DFT results

The band of the antisymmetric Si-N stretch of NH bonded to two Si (the higher in wavenumber of 2 such; one mode per cell) at the reacting site after the step N-H* + Si(nPr)Cl3 → N-Si(nPr)Cl2* + HCl on β-Si3N4(0001) functionalized with NH2 at 6.0/nm² and NH at 6.0/nm² (cell covering 1.5 square nanometres) was studied in DFT (PBEsol) (remark: not checked against measurements; the product may have lower forms; rough, from few k-points), where its per-cell infrared absorption intensity summed over x and y in the surface plane equals 46 km/mol.
A substitutional Ge impurity at the Al site in Ni2Al3 (space group P-3m1, no. 164) (lowest-energy inequivalent site, rich limits bounded by the elemental phases or spontaneous vacancy formation, competing compounds not considered) was studied in DFT (r2SCAN) (remark: not checked against measurements), where its solution energy of Ge under Ni-rich conditions, relative to bulk Ge equals -0.59 eV and its solution energy of Ge under Al-rich conditions, relative to bulk Ge equals 0.48 eV.
The reaction N-H* + ZrCp(NMe2)3 → N-Zr(C5H5)(NMe2)2* + HNMe2 (first ligand exchange) on Si(100)-(2×1), with one NH2 and one H on each dimer, and every NH2 on the same side of the row (1.18 nm² cell) was studied in HSE06-D3(BJ)//r2SCAN+rVV10 (remark: its k-points omit Γ, so the gap may be too wide), where its lowest unoccupied eigenvalue of the final-state slab (E_vac = 0, any gas-phase product removed) equals -2.44 eV.
the F-43m SiGe host with cadmium incorporated at 1.56% of the silicon lattice positions (3.7×10²⁰ cm⁻³) (neutral dopants arranged periodically in an ordered alloy, fixed undoped r2SCAN cell, without spin-orbit interaction) was studied in DFT (r2SCAN) (remark: not checked against measurements; its carriers are neither clearly free nor bound), where its L-valley offset from the conduction band edge in the undoped material equals 0.421 eV and its change in L-valley energy upon doping, measured from the conduction band edge equals -0.007 eV.